{"compound": "LiMg2SbP", "space_group": "Cmcm, #63", "method": "DFT (LDA)", "cell volume per atom [Å3/atom]": 21.6}
{"compound": "Ba3Pr4P5", "space_group": "P-3m1, #164", "method": "r2SCAN+rVV10", "cell volume per atom [Å3/atom]": 33.8}